{"formula": "baddeleyite-type hafnia", "case": "complex of hafnium-site calcium and hafnium-site tungsten, charge +1, spin 1/2, about C1 symmetry, nucleus: W with 7 O at 1.81 to 2.30 Å, part of the defect, 3.76 Å from the atom with the most spin", "xc": "PBEsol on HSE06 geometries", "remark": "transition-metal guests' couplings missed their lab check; this charge is never the stable one; the isotropic part lacks core polarization", "anisotropic ¹⁸³W hyperfine coupling constant b (A∥ = a + 2b) [MHz]": -0.09}
{"formula": "β-gallium(III) oxide", "case": "gallium-site tungsten, charge 0, spin 3/2, on the Ga site with 6 O at a mean 2.00 Å, about Cs symmetry, nucleus: W with 6 O at 2.07 to 2.14 Å, part of the defect and with the most spin", "xc": "HSE", "remark": "transition-metal guests' couplings missed their lab check; the orbital term is left out, and may be large; the isotropic part lacks core polarization; in a test radical the isotropic part was over 25% off the all-electron value", "anisotropic ¹⁸³W hyperfine coupling constant b (A∥ = a + 2b) [MHz]": 0.83}
{"formula": "HfZrO4", "sg": "Pc", "case": "Si on Hf's site next to W on Hf's site, polar orthorhombic phase, Hf and Zr in alternate (001) planes, charge +1, spin 1/2, about C1 symmetry, nucleus: W with 7 O at 1.87 to 2.36 Å, part of the defect and with the most spin", "xc": "r2SCAN on HSE06 geometries", "remark": "transition-metal guests' couplings missed their lab check; the orbital term is left out, and may be large; the isotropic part lacks core polarization; in a test radical the isotropic part was over 25% off the all-electron value", "anisotropic ¹⁸³W hyperfine coupling constant b (A∥ = a + 2b) [MHz]": -30.9}